compound, symmetry, theory, mean spacing of the layers [Å]
HfIn2Se3, P2_1/m, rVV10, 10.61
Hf3Se8Sn, P2/m, HSE06+D3, 6.379
Co2MnSe6, C2/m, rVV10, 5.425
I2SSb2Se, Pm, rVV10, 6.446
PdCo2Ta4Se12, C2/m, r2SCAN+D3(BJ), 6.535
AlB3N2P2, Cm, HSE06+D3, 6.296
ordered W0.75Mo0.25STe, Cm, r2SCAN+rVV10, 7.002
Sn4Ge4Se5Te3, Pm, r2SCAN+rVV10, 11.64
SbScSe2Te, Cm, r2SCAN+D3(BJ), 9.833
ordered HfSe1.5Te0.5, Pm, HSE06+D3, 6.512
ordered SnS1.2Se0.8, C2/m, HSE06+D3, 6.220
InS2SbSe, P2_1/m, HSE06+D3, 6.434
HfSeTe, Cm, r2SCAN+D3(BJ), 6.615
Ga5InSe5Te, Cm, HSE06+D3, 8.380
ZrSe2I2, C2/m, HSE06+D3, 7.195
TaPtSe3Te, Cm, r2SCAN+D3(BJ), 6.306